DFT results

formula	symmetry	method	me* [m_0]
Lu2GaAlO6	R3	DFT (PBE)	0.38
ordered In0.5Al0.5N	P3m1	DFT (PBE)	0.15